Formula; Case; Functional; Remark; N 1s binding energy (referenced to the vacuum level of the adsorbate-free surface, calibrated to one measured line) [eV]; N 1s chemical shift referenced to the substrate's own N 1s line [eV]
clean (10-10) surface of AlN; "surface N atom (bonded to 3 Al, and to Zn of the adsorbate; level with the adsorbate-free surface's top heavy atom) beside the adsorbed product of the step ZnEt2 → ZnEt* + Et*, adsorbed at an areal density of 1.08/nm²"; PBEsol ΔSCF on r2SCAN+rVV10 geometries; "its lab check passed, but had no case like this; the product may have lower forms"; 401.40; 0.04